First-principles data

compound; symmetry; system; theory; remark; net p spin on the atom (in its PAW sphere) [electrons]
HfSiO4; I41/amd; Y on Hf's site next to a vacancy of O, charge 0, spin 1/2, about Cs symmetry, nucleus: O with 1 Si at 1.62 Å, 1 Hf at 2.11 Å and 1 Y at 2.33 Å, 3.5 Å from the atom with the most spin, mean of 2 alike; HSE06; this charge is never the stable one; 0.008
α-aluminum oxide; -; carbon-zirconium pair (C_Al–Zr_Al), charge +1, spin 1/2, about C3 symmetry, nucleus: O with 2 Al at 1.77 to 1.80 Å and 1 Zr at 2.00 Å, 2.66 Å from the atom with the most spin, mean of 3 alike; HSE06; this charge is never the stable one; 0.012
tetragonal SrTiO3; I4/mcm; Os on Ti's site, charge +3, spin 1/2, about C1 symmetry, nucleus: O with 1 Os at 1.89 Å, 1 Ti at 2.12 Å and 2 Sr at 2.76 to 2.82 Å, 1.89 Å from the atom with the most spin, mean of 2 alike; HSE06; some of the distortion may be the host's own; 0.072
rutile GeO2; P42/mnm; Mn on Ge's site, charge 0, spin 3/2, about D2h symmetry, nucleus: O with 2 Ge at 1.87 to 1.91 Å and 1 Mn at 1.88 Å, 1.88 Å from the atom with the most spin, mean of 4 alike; HSE06; -; -0.003
wurtzite zinc(II) oxide; #186; rhodium on the zinc site (Rh_Zn), charge +2, spin 1/2, about Cs symmetry, nucleus: O with 1 Rh at 1.89 Å and 3 Zn at 2.06 to 2.11 Å, 1.89 Å from the atom with the most spin; HSE06; -; 0.057
monoclinic zirconium dioxide; #14; scandium-tantalum pair (Sc_Zr–Ta_Zr), charge +1, spin 1/2, about C1 symmetry, nucleus: O with 1 Sc at 2.06 Å and 2 Zr at 2.07 to 2.12 Å, 2.84 Å from the atom with the most spin; HSE06; -; 0.035
monoclinic hafnia; #14; barium-tantalum pair (Ba_Hf–Ta_Hf), charge 0, spin 1/2, about C1 symmetry, nucleus: O with 3 Hf at 2.05 to 2.12 Å, 2.67 Å from the atom with the most spin; HSE06; this charge is never the stable one; 0.019
alpha-quartz silicon dioxide; -; iridium on the silicon site (Ir_Si), charge -2, spin 1/2, about C1 symmetry, nucleus: O with 1 Si at 1.58 Å and 1 Ir at 1.98 Å, 1.98 Å from the atom with the most spin; HSE06; -; 0.060
h-BN; P63/mmc; B on N's site next to N on B's site, at the measured lattice, charge -1, spin 1/2, about C1 symmetry, nucleus: N with 2 B at 1.38 to 1.45 Å and 1 N at 1.42 Å, part of the defect, 2.61 Å from the atom with the most spin; HSE06; this charge is never the stable one; 0.023
hexagonal gallium(III) nitride; -; scandium-nitrogen pair (Sc_Ga–N_i), charge 0, spin 1/2, about C1 symmetry, nucleus: N with 1 N at 1.34 Å, 2 Ga at 1.92 to 1.95 Å and 1 Sc at 2.16 Å, part of the defect, 1.34 Å from the atom with the most spin; HSE06; -; 0.146
wurtzite aluminum nitride; #186; oxygen-sulfur pair (O_N–S_N), charge +1, spin 1/2, about C1 symmetry, nucleus: N with 4 Al at 1.86 to 1.89 Å, 3.29 Å from the atom with the most spin; HSE06; this charge is never the stable one; 0.033
ordered Hf0.5Zr0.5O2; #7; gallium-nitrogen pair (Ga_Hf–N_O), polar orthorhombic phase, Hf and Zr in alternate (001) planes, charge -1, spin 1/2, on the O site with 2 Hf and 1 Zr at a mean 2.11 Å, about C1 symmetry, nucleus: O with 2 Zr at 2.05 to 2.15 Å and 1 Hf at 2.13 Å, 2.86 Å from the atom with the most spin; HSE06; this charge is never the stable one; 0.017